Within r2SCAN meta-GGA, the (101) surface of NaAgMgZnGa2S6 [C2] is found to have a surface energy of 0.49 J/m².